- CaAu (Cmcm), r2SCAN structure, axes a < c < b: HSE06 hybrid DFT mean Fermi velocity 8.20 ×10⁵ m/s
- Sc₅Rh₂In₄ (Pbam, orthorhombic), geometry optimized at the r²SCAN level, axis convention c < a < b: r2SCAN+SOC mean Fermi velocity 4.29 ×10⁵ m/s
- ZrAu₃ (Pmmn, orthorhombic), r²SCAN geometry, a < c < b setting: DFT (PBEsol) mean Fermi velocity 5.32 ×10⁵ m/s
- Zr₃Pd₄ (R3̄, rhombohedral), relaxed using the r2SCAN functional: LAK mean Fermi velocity 3.19 ×10⁵ m/s
- Hf2Cd (I4/mmm), r2SCAN structure: r2SCAN meta-GGA mean Fermi velocity 4.83 ×10⁵ m/s
- Mg₃Ru₂ (P4₁32, cubic), relaxed using the r2SCAN functional: HSE06 hybrid DFT mean Fermi velocity 3.45 ×10⁵ m/s
- half-Heusler MgNiSb, relaxed using the r2SCAN functional: LAK mean Fermi velocity 7.46 ×10⁵ m/s
- CaPtSi (P213), r2SCAN structure: r2SCAN+SOC mean Fermi velocity 5.93 ×10⁵ m/s
- Mg₂Ga (P6̄2c, hexagonal), relaxed using the r2SCAN functional: r2SCAN meta-GGA mean Fermi velocity 7.19 ×10⁵ m/s
- LuRu3B2 (P6/mmm), r2SCAN structure: LAK mean Fermi velocity 4.51 ×10⁵ m/s
- LuAuIn (P-62m), r2SCAN structure: LAK mean Fermi velocity 7.07 ×10⁵ m/s
- dibarium nitride (R3̄m, rhombohedral), relaxed using the r2SCAN functional: r2SCAN meta-GGA (remark: without dispersion, so weakly bound layers or chains may lie too far apart) mean Fermi velocity 3.64 ×10⁵ m/s
- Nb₅Cu₄Si₄ (I4/m, tetragonal), relaxed using the r2SCAN functional: r2SCAN+SOC mean Fermi velocity 3.59 ×10⁵ m/s
- BaPt4Ge12 (Im-3), r2SCAN structure: LAK mean Fermi velocity 4.51 ×10⁵ m/s
- Y₂BiO₂ (I4/mmm, tetragonal), relaxed using the r2SCAN functional: r2SCAN meta-GGA mean Fermi velocity 12.4 ×10⁵ m/s
- Mo₂OsB₂ (Pnnm, orthorhombic), geometry optimized at the r²SCAN level, axis convention c < a < b: r2SCAN meta-GGA mean Fermi velocity 3.64 ×10⁵ m/s
- B2 ScCd (Pm-3m), r2SCAN structure: r2SCAN meta-GGA mean Fermi velocity 4.67 ×10⁵ m/s
- LaIr₃ (R3̄m, rhombohedral), relaxed using the r2SCAN functional: r2SCAN+SOC mean Fermi velocity 2.17 ×10⁵ m/s
- LiPtAl₂ (Fm3̄m, cubic), relaxed using the r2SCAN functional: LAK mean Fermi velocity 11.3 ×10⁵ m/s
- Ti2InN (P63/mmc), r2SCAN structure: DFT (PBEsol) mean Fermi velocity 3.69 ×10⁵ m/s
- LiLaGe2 (Pnma), r2SCAN structure, axes b < a < c: r2SCAN+SOC mean Fermi velocity 3.93 ×10⁵ m/s
- ZrCuSi₂ (P4/nmm, tetragonal), relaxed using the r2SCAN functional: r2SCAN+SOC mean Fermi velocity 5.81 ×10⁵ m/s
- La₂MgCu₂ (P4/mbm, tetragonal), relaxed using the r2SCAN functional: r2SCAN+SOC mean Fermi velocity 3.52 ×10⁵ m/s
- Ba2Pd (Pnma), r2SCAN structure, axes b < a < c: r2SCAN+SOC mean Fermi velocity 3.14 ×10⁵ m/s
- Ir2P (Fm-3m), r2SCAN structure: LAK (remark: the lattice has imaginary phonons at 295 K in one or more functionals) mean Fermi velocity 12.0 ×10⁵ m/s
- PtPb₃Bi (P4₂/mnm, tetragonal), relaxed using the r2SCAN functional: DFT (PBEsol) (remark: without dispersion, so weakly bound layers or chains may lie too far apart) mean Fermi velocity 6.34 ×10⁵ m/s
- Os2Al3 (I4/mmm), r2SCAN structure: LAK mean Fermi velocity 6.16 ×10⁵ m/s
- Ca₃Ir₄Ge₄ (I4̄3m, cubic), relaxed using the r2SCAN functional: LAK mean Fermi velocity 2.85 ×10⁵ m/s
- Y₃Au₂ (P4/mbm, tetragonal), relaxed using the r2SCAN functional: DFT (PBEsol) mean Fermi velocity 2.16 ×10⁵ m/s
- SrSn₃ (R3̄m, rhombohedral), relaxed using the r2SCAN functional: r2SCAN meta-GGA mean Fermi velocity 6.31 ×10⁵ m/s
- YPdSn (Pnma, orthorhombic), after r2SCAN structural relaxation, unit cell with b < a < c: r2SCAN+SOC mean Fermi velocity 5.56 ×10⁵ m/s
- BaPdSi3 (I4mm), r2SCAN structure: DFT (PBEsol) mean Fermi velocity 7.54 ×10⁵ m/s